Computed values

formula & symmetry & system & theory & remark & result \\
\hline
orthorhombic beryllium silicon nitride & Pna2$_{1}$ & (001)-plane biaxial strain: -0.75% & PBEsol & - & calculated smallest direct gap 5.069 eV \\
orthorhombic perovskite yttrium scandate & - & -2% strain applied along the [001] axis & HSE06 & - & calculated smallest direct gap 6.419 eV; median optical transition energy 10.34 eV \\
trigonal ScGeIO$_{6}$ & P312 & - & MS-B86bl & doubtful: the cell's symmetry or starting geometry may have kept it from a lower structure & calculated smallest direct gap 1.505 eV \\
monoclinic Pb$_{8}$S$_{5}$Se$_{3}$ & Cm & 50% unlike-species pairs, Cm ordering & r²SCAN & - & calculated smallest direct gap 0.694 eV \\
rhombohedral Sr$_{2}$NCl (strontium nitride chloride) & R$\bar{3}$m & - & HSE06@PBE & - & calculated smallest direct gap 3.061 eV \\
C14H10B2Cl4O4 & P-1 & - & LDA & - & calculated smallest direct gap 2.674 eV \\
HgI & I4/mmm & at 0.5 GPa & evGW@r2SCAN & - & calculated smallest direct gap 3.313 eV \\
In7GaTe3Se5 & P3m1 & - & PBEsol+D3 & doubtful: the gap is so narrow that the bands may be crossed or inverted & calculated smallest direct gap 0.159 eV \\
CaAgAuSiTe3Se & P1 & - & GW (G₀W₀@PBE) & - & calculated smallest direct gap 1.861 eV \\
rhombohedral Al$_{6}$Si$_{5}$ & R$\bar{3}$c & +2% strain applied along the [0001] axis & TPSS & - & calculated smallest direct gap 0.895 eV \\
monoclinic SnGeSSe & P2$_{1}$/m & (001)-plane biaxial strain: -1% & B3LYP & - & calculated smallest direct gap 1.980 eV \\
triclinic C$_{14}$H$_{12}$N$_{2}$S$_{4}$ & P$\bar{1}$ & - & r2SCAN+D3(BJ) & - & calculated smallest direct gap 0.882 eV \\